First-principles data

- alpha-Al2O3, oxygen-site nitrogen, charge +2, spin 1/2, about C1 symmetry, nucleus: Al with 5 O at 1.75 to 2.08 Å and 1 N at 2.06 Å, 2.06 Å from the atom with the most spin: HSE06 hybrid DFT quadrupole coupling eQVzz/h of ²⁷Al 5.65 MHz, field-gradient asymmetry η 0.79, net spin on the atom (in its Voronoi cell) 0.007 electrons, net s spin on the atom (in its PAW sphere) -0.001 electrons, net d spin on the atom (in its PAW sphere) 0.004 electrons